Calculated properties

formula & space group & method & magnetization M [μ_B/atom] \\
\hline
Al2 Cu13 S16 Sn1 & #121 & OFR2 & 0.00 \\